Computed values

We ran GGA-PBEsol on Au2Zn3 (space group P-3m1) and found that its mean density of states in a window of roughly ±0.4 eV centred on EF is 0.329 states/eV per atom.

When a neutral Ag vacancy (V_Ag) (site 2 of 3) in monoclinic Ag5 Al3 (space group C2/m, no. 12) (cell size N_atoms = 24) is calculated with r²SCAN, the mean density of states in a window of roughly ±0.4 eV centred on EF is 0.248 states/eV per atom.

We ran LDA on Ge on the Au site (Ge_Au) in L10 AuCu (doped with 25% germanium) and found that its mean density of states in a window of roughly ±0.4 eV centred on EF is 0.319 states/eV per atom.

When neutral interstitial O (O_i) in tetragonal Ag1 As4 Cu3 La2 (space group P-4m2, no. 115) (cell size N_atoms = 30) is calculated with SOGGA, the mean density of states in a window of roughly ±0.4 eV centred on EF is 0.229 states/eV per atom.

When a neutral Se vacancy (next to 1 In and 3 Ti) in CuTi4InSe8 (space group I-4m2) (28-atom cell) is calculated with BEEF-vdW, the mean density of states in a window of roughly ±0.4 eV centred on EF is 0.517 states/eV per atom, the spin polarisation in the vicinity of the Fermi level is 61.44 %, the total spin magnetic moment of the cell is 7.412 μB and the highest spin magnetic moment among all atomic sites is 0.828 μB.

We ran GFN1-xTB (tight binding) on Bi on the Se site (Bi_Se) in trigonal Nb1 S7 Se1 W3 (space group P3m1, no. 156) (1 of 4 replaced) and found that its mean density of states in a window of roughly ±0.4 eV centred on EF is 0.292 states/eV per atom.

We ran r2SCAN+rVV10 on Cd substituting for Au in BaAuGe (space group P213) (1 in 8) and found that its mean density of states in a window of roughly ±0.4 eV centred on EF is 0.442 states/eV per atom.

We ran r2SCAN+SOC on orthorhombic Ir3 Pt3 Ti2 (space group Pmmm, no. 47) and found that its mean density of states in a window of roughly ±0.4 eV centred on EF is 0.460 states/eV per atom.